{"compound": "rhombohedral KNbMoO₆", "space_group": "R3m", "method": "r2SCAN meta-GGA", "ρ [g/cm^3]": 4.38, "energy relative to the most stable decomposition products [meV atom⁻¹]": 65, "E_coh per atom [eV/atom]": 5.77}
{"compound": "tetragonal CsSrBi", "space_group": "P4/nmm", "method": "r2SCAN+rVV10", "ρ [g/cm^3]": 4.84, "energy relative to the most stable decomposition products [meV atom⁻¹]": -49, "E_coh per atom [eV/atom]": 2.66}
{"compound": "cubic Ba₂RhH₆", "space_group": "Fm3̄m", "method": "r2SCAN meta-GGA", "ρ [g/cm^3]": 4.90, "energy relative to the most stable decomposition products [meV atom⁻¹]": -27, "E_coh per atom [eV/atom]": 3.26, "total DOS at the Fermi energy [per eV per atom]": 0.16}
{"compound": "orthorhombic Ta₂BeSi", "space_group": "Amm2", "method": "DFT (PBEsol)", "ρ [g/cm^3]": 12.02, "total DOS at the Fermi energy [per eV per atom]": 0.22}
{"compound": "tetragonal NaRaF₃", "space_group": "P4/mbm", "method": "r2SCAN+rVV10", "ρ [g/cm^3]": 6.51, "energy relative to the most stable decomposition products [meV atom⁻¹]": 23, "E_coh per atom [eV/atom]": 4.73}
{"compound": "MoSe2", "space_group": "P31m", "method": "r2SCAN+rVV10", "ρ [g/cm^3]": 6.68, "energy relative to the most stable decomposition products [meV atom⁻¹]": 152, "E_coh per atom [eV/atom]": 4.41, "experiment": "MoSe2 (2H, P63/mmc): density = 6.9 g/cm³; MoSe2 (P63/mmc): cohesive energy = 4.55 eV per atom (heats of formation)"}
{"compound": "hexagonal CaAgAs", "space_group": "P6̄2m", "method": "HSE06 hybrid DFT", "ρ [g/cm^3]": 5.71, "energy relative to the most stable decomposition products [meV atom⁻¹]": -74}
{"compound": "Li17Sr6Si6", "space_group": "Fm-3m", "method": "r2SCAN meta-GGA", "ρ [g/cm^3]": 2.17, "energy relative to the most stable decomposition products [meV atom⁻¹]": 0, "E_coh per atom [eV/atom]": 2.56, "total DOS at the Fermi energy [per eV per atom]": 0.20}